Calculated properties

compound; system; theory; remark; result
F–P bond scission of PF* to F* + P* over Rh(211); -; optB88-vdW//rev-vdW-DF2; the same calculation in rev-vdW-DF2 missed its lab check; intrinsic activation energy of the surface step, from the adsorbed reactant 0.87 eV
dissociation step *Al(CH3)Cl → *AlCl + *CH3 on the (111) facet of Mo; -; optB88-vdW//rev-vdW-DF2; the same calculation in rev-vdW-DF2 missed its lab check; intrinsic activation energy of the surface step, from the adsorbed reactant 0.40 eV
the reaction Ru(EtCp)2* → Ru(cyclo[C(CHCH3)CHCHCHCH])(EtCp)* + H* on Ru(0001) precovered with 3.8 NH per nm²; 1.59 nm² cell; r²SCAN+rVV10//rev-vdW-DF2; the same calculation in rev-vdW-DF2 missed its lab check on clean surfaces' barriers; "intrinsic activation energy of the surface step, from the adsorbed reactant 0.61 eV; ΔE_TS relative to the clean surface (gas-phase reference for both) 0.75 eV"
the reaction BF2* → BF* + F* on Ir(111); -; optB88-vdW//rev-vdW-DF2; the same calculation in rev-vdW-DF2 missed its lab check; intrinsic activation energy of the surface step, from the adsorbed reactant 1.01 eV